Crystal & Case & Functional & E$_{strain}$ [meV atom⁻¹] & Average in-plane stress (tensile positive) [GPa] \\
\hline
tausonite (TiSrO$_{3}$) & ε$_{biax}$ = -2.4% in the (110) plane & rigid-ion Morse (force field) & 16.26 & -9.324 \\